Formula, Space group, Functional, Formation enthalpy [eV/atom]
yttrium copper oxide (Y₂CuO₂), #139, GGA-PBEsol, -2.35
Ga₉As₇S₂Cl₂, #36, vdW-DF3-opt2, -0.50
CaPd2Ge2, P4/nmm, r²SCAN, -0.70
calcium niobium aluminum carbide (CaNb₂AlC₂), #194, r²SCAN, -0.29
HfGeTe₄, #164, r2SCAN+rVV10, -0.44
sodium bismuth indium oxide (NaBi₂InO₆), #146, r²SCAN, -1.38
CsRb(BF₄)₂, #166, r²SCAN, -3.25
AgPbOBr, #129, r2SCAN+rVV10, -0.78